ordered Hf0.5Ti0.5O2 (I41/a, No. 88); HSE06 hybrid DFT (remark: doubtful: it includes the strain energy of another functional's geometry); ΔE_mix vs. P42/nmc HfO2 and P42/nmc TiO2: -69.58 meV per atom